Computed values

crystal  space group  method  theoretical electronic band gap [eV]
Li2Pd3AuH3  P-62m  r²SCAN+rVV10  0.00
MgTiN2  Pnma  DD-r²SCANH  1.78
K2Sn2O3  C2/m  HSE06  1.79
CdGaAlSnP4  I-4  HSE06  1.67